Q: What does DFT (r2SCAN) give for chalcopyrite MgGeAs$_{2}$?
A: The density is 4.16 g/cm³, the energy above competing phases is 7 meV/atom and the cohesive energy is 3.19 eV/atom.

Q: What does DFT (r2SCAN) give for rhombohedral LaB$_{2}$C (space group R-3m) (ISPIN = 1)?
A: The volume is 13.0 Å³/atom.